Calculated properties

[DFT (PBEsol)] InGaZnO4 (amorphous, surface OH: 6.9 nm⁻²), band of the symmetric Mo-O stretch of O bonded to Mo (one mode per cell) at the reacting site before the step O-H* + O-MoO2Cl* → (O)2MoO2* + HCl (earlier: MoO2Cl2 binds at O-H and loses Cl as HCl), A_cell = 1.2 nm² (remark: not checked against measurements; one small patch, and a learned potential made the glass; rough, from few k-points): infrared intensity per cell, sum of the two in-plane polarizations = 27 km/mol
[PBEsol on HSE06 geometries] zinc-blende SiGe (space group F-43m), Hg on Si's site, an ordered alloy, charge 0, spin 1, about C3v symmetry, nucleus: Si with 4 Ge at 2.39 to 2.41 Å, 2.39 Å from the atom with the most spin, mean of 6 alike (remark: the ground state is unsure; the isotropic part lacks core polarization): ²⁹Si a_iso = -2.12 MHz, b(²⁹Si) (A∥ = a + 2b) = -1.63 MHz
[r2SCAN meta-GGA] single oxygen vacancy near the interface between (100)-oriented orthorhombic HfO2 and the amorphous SiO2 beneath it, layer: amorphous SiO2, distance from interface 2: 2.1 Å, bonded atoms: 2 Si (remark: one site in one model; a metastable level in HSE06; not converged with the cell's size; the same calculation in HSE06 missed its lab check): E(+2/+1) − E_v, orthorhombic HfO2 = 1.50 eV
[DFT (PBEsol)] polar Pca2₁ phase of HfO2 with 12.5 cat.% Ce, on a (111) polar-phase template at 0% epitaxial strain, in its own energetically favored orientation, one Hf28Ce4O64 quasirandom configuration (remark: not checked against measurements): energy relative to the polar orthorhombic Pca2_1 film = 0.0 meV per formula unit
[HSE06 hybrid DFT] periclase (MgO), N_O defect, spin magnetic moments of 2 and 1 μB in charge states +1 and 0, respectively: mass-weighted structural difference ΔQ = (Σ m_i ΔR_i²)^½ between charge states +1 and 0 = 1.37 amu^½ Å, largest atomic displacement between the +1 and 0 charge states = 0.11 Å
[DFT (PBEsol)] cobalt cluster (n = 3) on a bare monoclinic-phase ZrO2(-111) substrate, unreacted with the surface (remark: the same calculation in r2SCAN+rVV10 missed its lab check): energy of the heaped or upright form relative to the flat-lying form = 0.31 eV
[r2SCAN meta-GGA] amorphous GaZnO_x (Ga/Zn = 1/2), Zn atom (bonded to 4 O at 2.00 to 2.05 Å), quenched structure 7, no defects (remark: such values missed their lab check; a learned potential made the glass): C_Q (e²qQ/h) of ⁶⁷Zn = -18.5 MHz, electric field gradient asymmetry parameter = 0.14
[DFT (PBEsol)] single Ag adatom at a close-packed step of Al(100) (remark: the same calculation in r2SCAN+rVV10 missed its lab check on metal adatoms): adatom adsorption energy at the lower step edge, referenced to the isolated atom (negative if bound) = -3.177 eV
[PBEsol on r2SCAN geometries] Ni3Si (space group Pm-3m), K on Si's site (remark: not checked against measurements): dissolution energy of K with elemental bulk K and Si as reference states = 7.01 eV
[PBEsol on r2SCAN geometries] IrAl (space group Pm-3m), Pd migration by the vacancy mechanism, on Ir's site, paired with a vacancy of Ir (remark: the same calculation in r2SCAN missed its lab check; an upper bound): E_a for diffusion at constant c_v = 4.71 eV
[rev-vdW-DF2] (0001)-oriented β-Si3N4 with 6.0 NH2 and 6.0 NH surface species per nm², band of the Hf-N stretch of N bonded to two C and Hf (mixed with the skeletal bend at N bonded to two C and Hf; one mode per cell) at the reacting site after the step N-Hf(NH2)(NMe2)2* + NH3 → N-Hf(NH2)2(NMe2)* + HNMe2 (earlier: Hf(NMe2)4 binds at N-H and loses NMe2 as HNMe2, then NH3 replaces the grafted group's NMe2 with NH2, releasing HNMe2), A_cell = 1.5 nm² (remark: such values missed their lab check in r2SCAN+rVV10; the product may have lower forms; less sure, as it couples to atoms that were held): band position (harmonic approximation) = 511 cm^-1
[r2SCAN meta-GGA] WC (space group P-6m2), In on C's site, rich limits set by the pure elements or spontaneous vacancies, ignoring other compounds (remark: not checked against measurements): heat of solution of bulk indium at the W-rich limit = 10.63 eV, heat of solution of bulk indium at the C-rich limit = 11.09 eV
[optB88-vdW//rev-vdW-DF2] AlH3(N(CH3)3) adsorbed on Rh(111) precovered with 11.9 Al per nm², lateral cell area: 1.01 nm² (remark: the same calculation in rev-vdW-DF2 missed its lab check on clean surfaces; it may split as it lands; the search may have missed a lower arrangement of the layer): ΔE_ads relative to the clean surface (positive = weaker adsorption) = 2.18 eV
[LAK with a full core hole on r2SCAN geometries] amorphous phase of In-Ga-Zn-O with 1:3:6 cation stoichiometry, O atom (neighbours Ga at 1.80 Å (which has 4 O), Zn at 1.91 Å (4 O), Zn at 1.92 Å (5 O); 3.78 Å from the defect) at an O vacancy (charge 0; the missing O was bonded to 2 Ga and 1 Zn; nearest metals Ga at 1.0 Å, Ga at 2.0 Å, Zn at 2.4 Å, Zn at 3.1 Å and Zn at 3.6 Å) (remark: such values missed their lab check; a learned potential made the glass): O K-edge onset energy relative to that of the same atom in the defect-free cell = -0.07 eV, E_centroid(with defect) − E_centroid(without defect) for the same atom's O K-edge absorption = 0.00 eV
[r2SCAN meta-GGA] Ga vacancy near the interface of a HfO2 layer on a GaN(0001) substrate, GaN (0001) Ga-face against HfO2, interface 1, 0.9 Å into GaN, site bonded to 3 N + 1 O (remark: one site in one model; a metastable level in HSE06; the same calculation in HSE06 missed its lab check): E_t − E_v (-1/-2), GaN = 1.15 eV
[ωB97M-V/SMD//B3LYP-D4] oxidation of the Si–Ge bond in the SiGe cluster model Si(GeH3)(OH)2-GeH3 by H2O2 in aqueous solution, without additional explicit water molecules, one-step (concerted) oxidation, etchant at 1 M (remark: this method missed its lab check; the change with temperature is unreliable; ωB97M-V's barriers for Ge and SiGe are far above those from measured etch rates): Gibbs free energy barrier at 80 °C (largest rise from the reactants or any preceding minimum) = 140.8 kJ/mol, log10 of the Eyring rate constant per bond (s⁻¹) at 80 °C and 1 M etchant = -8.0
[optB86b-vdW on r2SCAN geometries] IrO2 (space group P4_2/mnm), Ti_Ir defect, chemical potentials bounded by the elemental phases or spontaneous vacancy formation, competing compounds not considered (remark: not checked against measurements): heat of solution of bulk titanium at the Ir-rich limit = -6.44 eV, heat of solution of bulk titanium at the O-rich limit = -9.28 eV
[HSE06 hybrid DFT] cubic Y2O3, Ca_Y-N_O pair, charge -1, spin 1/2, on the Y site with 6 O at a mean 2.28 Å, about C1 symmetry, nucleus: N with 3 Y at 2.27 to 2.34 Å and 1 Ca at 2.51 Å, part of the defect and with the most spin: PAW-sphere p spin population of the atom = 0.521 electrons
[r2SCAN on a learned potential's geometries] added hydrogen atom in amorphous Ti47N33O20, averaged over structural models (remark: a learned potential made the glass; too high, as those sites weren't relaxed in DFT): median ΔE of the other sites relative to the lowest-energy site = 1.75 eV
[binary-encounter-Bethe (BEB) theory on Hartree-Fock orbitals with an ωB97M-V threshold] gaseous SeS, name: selenium monosulfide (remark: this method missed its lab check): maximum of the total ionization cross section σ_ion(E) for electron collisions = 7.84 Å²
[rev-vdW-DF2] CH3NH2(ads) → CH3NH(ads) + H(ads) on Al-terminated Ni2Al3(10-11) (remark: not checked against measurements): Δ_rE for separately adsorbed species = -0.86 eV
[r2SCAN meta-GGA] amorphous GaZnO_x (Ga/Zn = 2/1), 13 O atoms (those within 4 Å of the defect) at an O vacancy (charge 0; the missing O was bonded to 2 Ga and 1 Zn; nearest metals Zn at 1.3 Å, Ga at 1.6 Å, Ga at 2.8 Å, Ga at 3.2 Å and Ga at 3.5 Å) (remark: not checked against measurements; a learned potential made the glass; includes a lasting rearrangement of the glass): mean initial-state O 1s core-level shift (CLS) in binding energy vs. the same atoms without the defect = -0.03 eV
[r2SCAN molecular dynamics] Si(100)-(2×1), with one H on each dimer atom, one impact of a neutral 50 eV Ar atom, incident along the normal, aimed at a point 0.1 Å from the middle of the widest gap between the top atoms, on a line that passes 1.91 Å from Si 1.2 Å below the top and 0.15 Å from Si 2.5 Å below the top, slab at 0 K, at the moment of the greatest force on the projectile (remark: the slab is thin for this impact; one trajectory, not a mean): projectile depth below the topmost host atom (negative if above) = 1.34 Å
[r2SCAN+rVV10] rock salt GaN with Li on 2.08% of the cation sites and Ti on 4.17% of the cation sites, stress-free, one quasi-random Ga45Ti2LiN48 cell: N effective coordination number = 5.9, d_mean(N), bond length = 2.104 Å